{"formula": "the gas-phase dissociative electron attachment e⁻ + AlF(OH)2 → AlF(OH) + OH⁻", "xc": "r2SCAN-D4//ωB97X-D3(BJ)", "remark": "not checked against measurements", "thermochemical threshold energy at 0 K [eV]": 3.65}
{"formula": "amorphous InGaZnO_x (In/Ga/Zn molar ratio 2/1/1)", "case": "In atom (bonded to 6 O at 2.05 to 2.63 Å), pristine, quenched model 4", "xc": "LAK on r2SCAN geometries", "remark": "such values missed their lab check, which had only other elements; a learned potential made the glass", "quadrupole coupling C_Q of ¹¹⁵In [MHz]": -210}
{"formula": "MoO2F* → MoO2* + F* on Mo(110)", "xc": "optB88-vdW//rev-vdW-DF2", "remark": "this method puts whole depositions too far uphill", "reaction energy (each species adsorbed separately) [eV]": 0.06}
{"formula": "N2 adsorbed on Sc/Si-terminated ScSi(010) (axes c < a < b)", "xc": "detailed balance with unit sticking on rev-vdW-DF2", "remark": "this method missed its lab check on binding energies", "log10 of the desorption rate constant in s⁻¹ (200 °C)": 8.2, "log10 of the desorption rate constant in s⁻¹ (300 °C)": 9.5, "log10 of the desorption rate constant in s⁻¹ (400 °C)": 10.4}
{"formula": "alpha-quartz SiO2", "sg": "P3221", "case": "interstitial Cr, in the lowest form on its migration path", "xc": "PBEsol", "remark": "the supercell may bias an open shell's anisotropy; not checked against measurements", "lowest principal value of the elastic dipole (positive if it expands the crystal) (charge +2, Fermi level at the valence band top) [eV]": -2.7, "middle principal value of the elastic dipole (positive if it expands the crystal) (charge +2, Fermi level at the valence band top) [eV]": -1.0, "highest principal value of the elastic dipole (positive if it expands the crystal) (charge +2, Fermi level at the valence band top) [eV]": 3.7}
{"formula": "hydroxylated (-111) surface of monoclinic HfO2 with 2.3 terminal and 2.3 bridging OH groups per nm²", "case": "surface O atom (bonded to 2 H and Hf; donating an H bond to O; 0.4 Å above the adsorbate-free surface's top heavy atom) beside reacted EtCOOH (split into C3H5O2 (on Hf) and H (on O)), at a coverage of 0.76/nm²", "xc": "PBEsol ΔSCF on r2SCAN+rVV10 geometries", "remark": "its lab check passed, but had no case like this; other products may be lower", "core-level O 1s binding energy (from the vacuum level of the adsorbate-free surface, calibrated to one measured line) [eV]": 538.36, "core-level O 1s binding-energy shift (relative to the substrate's own line) [eV]": 3.02}
{"formula": "AlClF2 adsorbed on the Al/Ir-terminated IrAl(110) surface", "xc": "rev-vdW-DF2", "zero-point energy change on adsorption [eV]": 0.02, "net Bader charge on the adsorbate [e]": -0.33, "work function change on adsorption (one adsorbate per 1.02 nm²) [eV]": 0.58, "highest harmonic wavenumber of the adsorbate [cm-1]": 583}
{"formula": "polar orthorhombic (Pca21) HfO2 with La on 3.12% of the cation sites, Al on 3.12% of the cation sites and compensating vacancies on 1.56% of the O sites", "case": "stress-free, one quasi-random Hf30LaAlO63 cell", "xc": "HSE06", "mean static permittivity (at fixed strain)": 21.3, "static permittivity along the long axis a (at fixed strain)": 19.4, "static permittivity along b (at fixed strain)": 21.9, "static permittivity along the polar axis c (at fixed strain)": 22.6}